First-principles data

Formula  Space group  Case  Method  Result
sodium calcium oxide Na₂Ca₅O₅  I4/mmm, no. 139  wavelength: 633, thickness: 10  DFT-r2SCAN  reflectivity difference ΔR between polarisations at λ = 633 nm 34 points
hafnium tantalum oxide HfTa₁₅O₃₅  Amm2, no. 38  wavelength: 633, thickness: 10  DFT-r2SCAN  reflectivity difference ΔR between polarisations at λ = 633 nm 32 points; volume-normalized absorption cross-section of a small spherical particle in water, averaged over λ = 400–700 nm 9.1 μm² per μm³; volume-normalized absorption cross-section of a small spherical particle in water, averaged over λ = 700–1350 nm 30.2 μm² per μm³; imaginary part of the interband dielectric function averaged over 800–2500 nm 1.2
BaSb4Te3  P4/mmm  wavelength: 633, thickness: 10  DFT-PBEsol  reflectivity difference ΔR between polarisations at λ = 633 nm 11 points
Sr₁₄C₃₈P₇  P3̄, no. 147  wavelength: 633, thickness: 10  r2SCAN+rVV10  reflectivity difference ΔR between polarisations at λ = 633 nm 9 points
lutetium sulfide Lu₄S₅  I4/m, no. 87  wavelength: 633, thickness: 200  DFT-PBEsol  reflectivity difference ΔR between polarisations at λ = 633 nm 9 points
rubidium potassium platinum germanide RbK₂PtGe₄  Pmmn, no. 59  wavelength: 633, thickness: 10  r2SCAN+rVV10  reflectivity difference ΔR between polarisations at λ = 633 nm 33 points